Calculated properties

Formula & Case & Functional & Remark & Result \\
\hline
isolated neutral Fe–Br atom pair & lowest electronic state found, head-on collision, by centre-of-mass energy & scalar-relativistic Hartree-Fock & not checked against measurements & minimum internuclear distance at a collision energy of 1000 eV 0.567 Å; minimum internuclear distance at a collision energy of 3000 eV 0.393 Å \\
structural model 2 of SiO$_{2}$ on (110)-oriented Si & Si atom (bonded to 3 Si at 2.36 to 2.42 Å; 0.0 Å from the defect's centre; 0.9 Å into the Si from the interface) at a Si dangling bond (backed by three Si, a centre of the Pb family) (charge -1; 0.9 Å into the Si from the interface) in a stack & PBEsol ΔSCF on HSE06 geometries & atoms' shifts narrowly missed their lab check; one small model of the interface; the frozen core made Si's shifts 12% too large in test molecules & BE(Si 2p) − mean BE(Si 2p inside defect-free Si) -1.30 eV; Si 2p binding energy shift due to initial-state effects, relative to the line averaged over the silicon interior before the defect is introduced -1.28 eV; total minus initial-state Si 2p binding energy shift, both relative to the interior average of the defect-free Si -0.02 eV \\
a-InGaO (In:Ga = 1:5) & Ga atom (neighbours O at 1.85, 1.88 and 1.90 Å; nearest metal Ga at 3.18 Å; 2.13 Å from the defect) with the most spin in its sphere at interstitial H (charge 0; as a hydroxyl; nearest metals Ga at 2.1 Å, Ga at 2.4 Å, In at 2.7 Å, Ga at 2.7 Å and Ga at 3.3 Å) & DFT-r2SCAN & not checked against measurements; a learned potential made the glass; this method's Ga and In couplings were 30 to 70% too small in two measured radicals; the isotropic part lacks core polarization; this form is never the stable one in HSE06 & isotropic ⁶⁹Ga hyperfine interaction A$_{iso}$ 2869 MHz; principal value of A(⁶⁹Ga) with the smallest magnitude 2790 MHz; principal ⁶⁹Ga hyperfine coupling constant of intermediate magnitude 2792 MHz; largest-magnitude ⁶⁹Ga A-tensor principal component 3025 MHz \\
reaction Sc(N(CH3)2)* → Sc(CH3NCH2)* + H* on Al/Sc-terminated Al3Sc(111) & - & harmonic transition-state theory on RPBE//rev-vdW-DF2 & - & log10 of the forward rate constant in s⁻¹ at 200 °C 3.8; log10 of the forward rate constant in s⁻¹ at 300 °C 5.4; log10 of the forward rate constant in s⁻¹ at 400 °C 6.6; log10 of the reverse rate coefficient in s⁻¹ per surface site at 300 °C, for unit coverages of the reacting species 5.7 \\